{"compound": "Si(110), with one H on each top Si atom", "system": "reaction SiH3Me → SiH2Me* + H* (opening one of the surface's Si-Si bonds; SiH3Me = methylsilane), 1.25 nm² cell, gas at 10 Pa", "method": "transition-state theory on HSE06-D3(BJ)//r2SCAN+rVV10", "remark": "r2SCAN+rVV10 missed its lab check on sticking probabilities; with estimated vibrations", "log10[k(250 °C)/s⁻¹] for the adsorbed precursor state reacting": -12.6}
{"compound": "clean Ru(0001)", "system": "reaction Mo(NMe2)4 → Mo(NMe2)3* + NMe2* (Mo(NMe2)4 = tetrakis(dimethylamido)molybdenum), surface cell area 1.01 nm², p = 10 Pa", "method": "transition-state theory on optB88-vdW//r2SCAN+rVV10", "remark": "r2SCAN+rVV10 missed its lab check on sticking probabilities; a structure isn't fully relaxed; crowded by its periodic images; the path was followed in a higher electronic state; with estimated vibrations", "log10[k(250 °C)/s⁻¹] for the adsorbed precursor state reacting": 10.3}
{"compound": "amorphous HfO2 with 6.7 OH/nm²", "system": "reaction O-H* + HfCp2Cl2 → O-Hf(C5H5)Cl2* + CpH (HfCp2Cl2 = dichlorobis(cyclopentadienyl)hafnium) at a full inhibitor layer of aniline (bound by aniline + OH* → C6H6N* + H2O; 4.2 per nm²), less one molecule per cell,, surface cell area 1.19 nm², p = 10 Pa", "method": "transition-state theory on rev-vdW-DF2//r2SCAN+rVV10", "remark": "not checked against measurements; from a constrained structure, not a true saddle; one patch of a glass that a learned potential made; with estimated vibrations", "log10[k(250 °C)/s⁻¹] for the adsorbed precursor state reacting": -11.9}
{"compound": "hydroxylated m-ZrO2(-111), bridging OH coverage 4.5 nm⁻²", "system": "reaction O-H* + Ru(tmm)(CO)3 → O-Ru(CO)3(tmm·H)* (Ru(tmm)(CO)3 = tricarbonyl(trimethylenemethane)ruthenium) at a full inhibitor layer of butanethiol (bound by BuSH + OH* → C4H9S* + H2O; 3.0 per nm²), surface cell area 1.33 nm², p = 10 Pa", "method": "transition-state theory on HSE06-D3(BJ)//r2SCAN+rVV10", "remark": "not checked against measurements; with estimated vibrations", "log10[k(250 °C)/s⁻¹] for the adsorbed precursor state reacting": -0.2}
{"compound": "amorphous SiO2 with 4.1 OH per nm²", "system": "reaction O-H* + Hf(NEtMe)4 → O-Hf(NEtMe)3* + HNEtMe (Hf(NEtMe)4 = tetrakis(ethylmethylamido)hafnium) at a full inhibitor layer of butylphosphonic acid (bound by BuPO3H2 + OH* → PC4H10O3* + H2O; 3.4 per nm²), 1.45 nm² cell, gas at 10 Pa", "method": "transition-state theory on ωB97M-V//r2SCAN+rVV10", "remark": "not checked against measurements; from a constrained structure, not a true saddle; one patch of a glass that a learned potential made; the slab has a lower form; with estimated vibrations", "log10[k(250 °C)/s⁻¹] for the adsorbed precursor state reacting": -37.9}
{"compound": "clean W(110)", "system": "reaction [CH2O]* + Hf(NMe2)4 → NMe2* + [CH2O]Hf(NMe2)3* (Hf(NMe2)4 = tetrakis(dimethylamido)hafnium) at a full inhibitor layer of trimethoxy(propyl)silane (bound by Si(nPr)(OMe)3 → SiC5H13O2* + CH2O* + ½ H2; 2.0 per nm²), surface cell area 1.48 nm², p = 10 Pa", "method": "transition-state theory on rev-vdW-DF2//r2SCAN+rVV10", "remark": "not checked against measurements; an unconfirmed saddle; with estimated vibrations", "log10[k(250 °C)/s⁻¹] for the adsorbed precursor state reacting": -12.7}
{"compound": "wurtzite CoO(0001) with 5.7 bridging OH per nm² (a model of cobalt's native oxide)", "system": "reaction HfCl4 → HfCl3* + Cl* at a full inhibitor layer of acetic acid (bound by AcOH + OH* → C2H3O2* + H2O; 5.7 per nm²), 1.40 nm² cell, gas at 10 Pa", "method": "transition-state theory on rev-vdW-DF2//r2SCAN+rVV10", "remark": "not checked against measurements; an unconfirmed saddle; this method nearly closes the oxide's gap; with estimated vibrations", "log10[k(250 °C)/s⁻¹] for the adsorbed precursor state reacting": -1.4}
{"compound": "β-Si3N4(0001) with 6.0 OH and 6.0 NH per nm²", "system": "reaction Ru(PhEt)(Et-chd) → Ru(PhEt)* + Et-chd (Ru(PhEt)(Et-chd) = (1-ethyl-1,4-cyclohexadiene)(ethylbenzene)ruthenium), 1.50 nm² cell, gas at 10 Pa", "method": "transition-state theory on optB88-vdW//r2SCAN+rVV10", "remark": "r2SCAN+rVV10 missed its lab check on sticking probabilities; a lower path may exist; from a constrained structure, not a true saddle; the slab has a lower form; with estimated vibrations", "log10[k(250 °C)/s⁻¹] for the adsorbed precursor state reacting": -14.4}
{"compound": "amorphous Al2O3 with 7.2 OH/nm²", "system": "reaction O-H* + Ru(EtCp)2 → O-Ru(EtCp)* + EtCpH (Ru(EtCp)2 = bis(ethylcyclopentadienyl)ruthenium) at a full inhibitor layer of acetylacetone (enol) (bound by Hacac + OH* → C5H7O2* + H2O; 3.6 per nm²), surface cell area 1.11 nm², p = 10 Pa", "method": "transition-state theory on ωB97M-V//r2SCAN+rVV10", "remark": "not checked against measurements; crowded by its periodic images; from a constrained structure, not a true saddle; one patch of a glass that a learned potential made; the slab has a lower form; with estimated vibrations", "log10[k(250 °C)/s⁻¹] for the adsorbed precursor state reacting": -34.0}
{"compound": "amorphous Ta2O5 with 4.7 OH per nm²", "system": "reaction O-[C3H9Si]* + MoCl5 → O-MoCl4* + [C3H9Si]Cl at a full inhibitor layer of (dimethylamino)trimethylsilane (bound by SiMe3(NMe2) + H* → SiC3H9* + C2H7N; 3.9 per nm²), less one molecule per cell,, 1.27 nm² cell, gas at 10 Pa", "method": "transition-state theory on HSE06-D3(BJ)//r2SCAN+rVV10", "remark": "not checked against measurements; one patch of a glass that a learned potential made; the slab has a lower form; with estimated vibrations", "log10[k(400 °C)/s⁻¹] for the adsorbed precursor state reacting": -7.6}
{"compound": "clean TiN (100) facet", "system": "reaction [C4H9O3P]H* + Mo(NtBu)2(NMe2)2 → [C4H9O3P]Mo(NtBu)2(NMe2)* + HNMe2 (Mo(NtBu)2(NMe2)2 = bis(tert-butylimido)bis(dimethylamido)molybdenum) at a full inhibitor layer of butylphosphonic acid (bound by BuPO3H2 → PC4H10O3* + ½ H2; 5.6 per nm²), surface cell area 1.78 nm², p = 10 Pa", "method": "transition-state theory on optB88-vdW//r2SCAN+rVV10", "remark": "not checked against measurements; from a constrained structure, not a true saddle; its electronic state is in doubt; with estimated vibrations", "log10[k(250 °C)/s⁻¹] for the adsorbed precursor state reacting": -81.2}
{"compound": "clean Cu(111)", "system": "reaction HfCp(NMe2)3 → Hf(C5H5)(NMe2)2* + NMe2* (HfCp(NMe2)3 = (cyclopentadienyl)tris(dimethylamido)hafnium) at a full inhibitor layer of butylamine (bound by BuNH2 → C4H10N* + ½ H2; 6.1 per nm²), surface cell area 1.48 nm², p = 10 Pa", "method": "transition-state theory on rev-vdW-DF2//r2SCAN+rVV10", "remark": "not checked against measurements; a surface atom is drawn up, over an unknown barrier; an inhibitor lifts off the surface, over an unknown barrier; from a constrained structure, not a true saddle; includes a rearrangement of the surface; with estimated vibrations", "log10[k(250 °C)/s⁻¹] for the adsorbed precursor state reacting": -15.4}